First-principles data

Ti2HgSn (110) surface (space group Pmmm), 7.3 Å thick film by LDA -> mean density of states in a window of roughly ±0.2 eV centred on EF 1.329 states/eV per atom
HfTaS2Se2 (space group Pm) by PBEsol -> mean density of states in a window of roughly ±0.2 eV centred on EF 0.343 states/eV per atom
NbW2CrP2 (110) surface (space group P4mm), 6.8 Å thick film by PBEsol (remark: doubtful) -> mean density of states in a window of roughly ±0.2 eV centred on EF 0.610 states/eV per atom
Y2C2IBr (space group Cm) by r2SCAN -> mean density of states in a window of roughly ±0.2 eV centred on EF 0.270 states/eV per atom